crystal; space group; case; method; remark; NQCC of ⁶¹Ni [MHz]
C; Fd-3m, #227; Ni substitutional (Ni_C), charge -2, spin 1, about C3v symmetry, nucleus: Ni with 4 C at 1.77 to 1.78 Å, part of the defect and with the most spin; r2SCAN on HSE06 geometries; not checked against measurements; -74.6